With rev-vdW-DF2, we obtain for CH3C(O)2CHC(O)O(ads) on Rh(100) (remark: this method missed its lab check) an E_form (ref. CH4(g), H2O(g), H2(g)) of 4.49 eV.